Simulation summary

r2SCAN with spin-orbit coupling predicts that LiInS2 (Pmc21) has a spin splitting at the top of the valence band with the r2SCAN meta-GGA of 1 meV, an αR (VBM, r2SCAN) of 0.07 eV Å, a r²SCAN VB-edge uniaxial spin fraction of 100 %, an overall uniaxial spin fraction at the valence band maximum in r²SCAN of 99 % and a r2SCAN spin splitting at the conduction band minimum of 0.000 meV.
r2SCAN+rVV10 gives chlorine dioxide (P-1) a density ρ of 2.46 g/cm³, a ΔE vs. competing phases of 199 meV per atom and an energy of cohesion of 2.25 eV atom⁻¹.